Compound, Case, Method, Remark, Singlet–triplet electronic energy gap (E_T − E_S) [eV]
gaseous IrH2F2⁻, "singlet, anion of: difluorodihydridoiridium", r2SCAN-D4//ωB97X-D3(BJ), -, 0.24
gaseous C6F5⁺, "singlet, cation of: pentafluorophenyl radical", B2GP-PLYP-D3(BJ)//ωB97X-D3(BJ), a ground state's spin is unsure, 0.01
gaseous RuF2(CO)2, name: dicarbonyldifluororuthenium, r2SCAN-D4//ωB97X-D3(BJ), a ground state's spin is unsure, 0.61
gaseous WF3⁺, "singlet, cation of: tungsten trifluoride", PBE0-D3(BJ)//ωB97X-D3(BJ), a ground state's spin is unsure, -0.09
gaseous Mo(CO)2(NH3), name: amminedicarbonylmolybdenum, PBE0-D3(BJ)//ωB97X-D3(BJ), a ground state's spin is unsure, 0.00
gaseous GaMe2(AsH3)⁻, "singlet, anion of: (arsine)dimethylgallium", r2SCAN-D4//ωB97X-D3(BJ), -, 0.50
gaseous HfMe⁺, "singlet, cation of: methylhafnium", ωB97M-V//ωB97X-D3(BJ), spin-contaminated, 0.41
gaseous ZrCl2(OtBu)⁻, "singlet, anion of: (tert-butoxo)dichlorozirconium", PBE0-D3(BJ)//ωB97X-D3(BJ), -, 0.09
gaseous HfCpH2⁻, "singlet, anion of: (cyclopentadienyl)dihydridohafnium", B2GP-PLYP-D3(BJ)//ωB97X-D3(BJ), a ground state's spin is unsure, 0.12
gaseous HfClBr2⁻, "singlet, anion of: dibromochlorohafnium", ωB97M-V//ωB97X-D3(BJ), -, 0.42
gaseous WF3(NH2), name: amidotrifluorotungsten, B2GP-PLYP-D3(BJ)//ωB97X-D3(BJ), -, 0.32
gaseous La(OH)2⁻, "singlet, anion of: dihydroxolanthanum", ωB97M-V//ωB97X-D3(BJ), -, 0.64
gaseous MoBr(CO)4⁺, "singlet, cation of: bromotetracarbonylmolybdenum", B2GP-PLYP-D3(BJ)//ωB97X-D3(BJ), a ground state's spin is unsure, 0.29
gaseous Hf(OiPr)⁺, "singlet, cation of: isopropoxohafnium", PBE0-D3(BJ)//ωB97X-D3(BJ), -, 0.36
gaseous Rh(CO)⁻, "singlet, anion of: carbonylrhodium", B2GP-PLYP-D3(BJ)//ωB97X-D3(BJ), -, 1.00
gaseous Pt(OAc)⁻, "singlet, rearranged, anion of: (acetato)platinum", r2SCAN-D4//ωB97X-D3(BJ), -, 0.34
gaseous Hf(NH2)⁺, "singlet, cation of: amidohafnium", r2SCAN-D4//ωB97X-D3(BJ), -, 0.18
gaseous Ti(NH2)2(NMe2)⁻, "singlet, anion of: diamido(dimethylamido)titanium", ωB97M-V//ωB97X-D3(BJ), a ground state's spin is unsure; spin-contaminated; the ion is at best metastable, 0.01
gaseous IrMeCl⁻, "singlet, rearranged, anion of: chloro(methyl)iridium", r2SCAN-D4//ωB97X-D3(BJ), a ground state's spin is unsure, 0.25
gaseous Ru(NH2)3⁺, "singlet, cation of: triamidoruthenium", r2SCAN-D4//ωB97X-D3(BJ), a ground state's spin is unsure, -0.05
gaseous AuBr2⁺, "singlet, rearranged, cation of: gold dibromide", ωB97M-V//ωB97X-D3(BJ), a ground state's spin is unsure; the ion may have a lower form, 0.29
gaseous Ta(NtBu)Br, name: bromo(tert-butylimido)tantalum, B2GP-PLYP-D3(BJ)//ωB97X-D3(BJ), a ground state's spin is unsure, 0.09
gaseous PbOF⁺, "singlet, cation of: fluorooxolead", ωB97M-V//ωB97X-D3(BJ), a ground state's spin is unsure, 0.05
gaseous VCl3(NMe2)⁺, "singlet, cation of: trichloro(dimethylamido)vanadium", r2SCAN-D4//ωB97X-D3(BJ), -, 0.85